Simulation summary

1. 3C-SiC (space group F-43m, no. 216), Si-site vacancy (V_Si), 3C polytype, charge +1, spin 1/2, about C2v symmetry, nucleus: C with 4 Si at 1.89 to 1.90 Å, 2.94 Å from the atom with the most spin, mean of 4 alike: PBEsol on HSE06 geometries (remark: a lower, rearranged state exists; the state is in doubt; may be spin-contaminated) A_iso(¹³C) 10.0 MHz, dipolar ¹³C hyperfine coupling constant T (A∥ = a_iso + 2T) 3.07 MHz, spin density integrated over the atom's Voronoi cell 0.029 electrons